First-principles data

Experiment gives MgO (Fm-3m) a mean surface energy of 1.04 J/m² (total surface energy, extrapolated to 0 K, heat of solution). At the SevenNet-l3i5 (machine-learned potential) level, the (112̄0) magnesia surface (P6₃mc) (4.9-Å-thick slab) shows a surface energy per unit area of 1.30 J/m^2.
At the DFT-PBEsol level, the (100) strontium lanthanum gallate surface (I4mm) (5.8-Å-thick slab) shows a surface energy per unit area of 1.23 J/m^2.
At the vdW-DF2 level, the (112̄0) rock-salt tin(II) telluride surface (Fm3̄m) (4.4-Å-thick slab) (remark: doubtful: it includes the strain energy of another functional's geometry) shows a surface energy per unit area of 0.14 J/m^2.
At the HSE12s level, the (110) Fe₅PdPt₄ surface (P2/m) (6.9-Å-thick slab) (remark: doubtful: it includes the strain energy of another functional's geometry) shows a surface energy per unit area of 1.73 J/m^2.
According to MACE-MPA-0 (machine-learned potential), the (010) ordered Zr₀.₅Ti₁.₅N surface (Amm2) (13.9-Å-thick slab) has a surface energy per unit area of 1.98 J/m^2.
According to r2SCAN+D3(BJ)+SOC, the (112̄0) Al₃InP₂Sb₂ surface (P3m1) (8.3-Å-thick slab) (remark: doubtful: it includes the strain energy of another functional's geometry) has a surface energy per unit area of 0.69 J/m^2.
According to BLYP, the (10-10) surface of La3RuIn (P63/mmc) (13.0 Å film) (remark: doubtful: it includes the strain energy of another functional's geometry) has a surface energy per unit area of 0.48 J/m^2.
According to r2SCAN+D3(BJ)-ATM, the (100) surface of ScAgGa (Immm) (8.9 Å film) has a surface energy per unit area of 1.62 J/m^2.